Compound  Symmetry  System  Theory  Result
Cs2Li2As  P-3m1  -  r²SCAN, for the best-conducting or the mean polarisation  ħω at interband Im ε = 1 (best-conducting or mean polarization) 0.87 eV; lowest plasmon energy for the most conductive or the average polarisation 0.85 eV
LiGeSbTe3  Cm  no spin  r²SCAN  heat of formation -0.34 eV per atom
Zn2SnGeP4  I-4, #82  -  Boltzmann equation in the hybrid HSE06  relative coherence contribution to the lattice thermal conductivity at 300 K (BTE, HSE06) 0.00 %; lattice thermal conductivity anisotropy ratio κ_max/κ_min at 300 K (BTE, HSE06) 1.00; lattice contribution to the thermal conductivity at 300 K, minimized over direction (Boltzmann equation, HSE06 hybrid functional) 32.75 W m-1 K-1; mean ratio of phonon linewidth to phonon frequency at 300 K from the Boltzmann equation with HSE06 force constants 0.60 %; average lattice thermal conductivity at 300 K (HSE06) 32.8 W m-1 K-1
Na3YSi6O15  C2/m, #12  -  Boltzmann equation in r²SCAN  Wigner coherence term as a fraction of the total lattice thermal conductivity at 300 K (r2SCAN, Boltzmann transport) 23.70 %; average phonon broadening relative to mode frequency at 300 K from the BTE with the r2SCAN functional 2.82 %